Computed values

1. Sr3PbSe4 (#63), (010) face: r²SCAN+rVV10 surface energy 0.20 J/m²
2. BaLu2Hf4S12 (#12): r²SCAN electronic permittivity by r2SCAN 5.94
3. ZrSn2 (#180): HSE net moment 0.00 μB per atom
4. Ti4Al2Bi (P4/nmm): r²SCAN lead of parallel spins over the best other order -60 meV per magnetic atom
5. Mg7Hg24RhSe32 (#215): r²SCAN+rVV10 net moment 0.00 μB per atom
6. NaBi3O3SICl (#11): r²SCAN+rVV10 calculated band gap 1.19 eV
7. Co7Ni3 (#38), neutral point defect V_Ni: r²SCAN change of the net moment by a vacancy -0.30 μB
8. CrB-type CaSi: r²SCAN density 2.39 g/cm³, energy above competing phases -62 meV/atom, cohesive energy 3.98 eV/atom, states at Fermi level 0.37 per eV per atom [lab value: density = 2.39 g/cm³ (orthorhombic, 298 K)]
9. MnCo3Al4 (R-3m), (11-20) surface: r²SCAN work function 4.69 eV
10. TiMoAl2Si2 (#38): r²SCAN energy of formation -0.39 eV per atom
11. Mg13BeSn13SiP28 (#1): r²SCANh calculated band gap 2.36 eV
12. In2TiO5 (#63): r²SCAN+rVV10 volume 13.2 Å³ per atom
13. W7OsC8 (#187): r²SCAN volume 10.3 Å³ per atom
14. Hf2S (P63/mmc): r²SCAN+rVV10 bulk modulus 143 GPa
15. Ba12MoSn2SbP12 (#1): r²SCAN+rVV10 largest atomic moment 1.09 μB, magnetisation 0.00 T, lead of parallel spins over the best other order -5 meV per magnetic atom
16. MoNiPd (#59): r²SCAN volume 13.5 Å³ per atom